Computed values

| compound | space group | theory | remark | result |
|---|---|---|---|---|
| AgCoS2O8 | C2/m, no. 12 | r2SCAN+U | has imaginary modes; without LO-TO splitting | top optical phonon 1170 cm⁻¹ |
| GdTe3 | Cmcm | PBEsol | - | current weighted mean free path at 300 K 15 nm; size of the currents spin polarisation 0.0 % |